DFT results

We ran DFT (LDA) on B2 CdAg and found that its density of electronic states g(E) within roughly 0.2 eV on either side of the Fermi level is 0.243 states/eV per atom and its mean magnitude of the group velocity on the Fermi surface is 14.77 10⁵ m/s.